Calculated properties

compound	space group	method	mean distance from Rb to its 10 nearest neighbours [Å]
monoclinic Rb₂ZrClI₃Br₂	Cm, No. 8	r2SCAN	3.858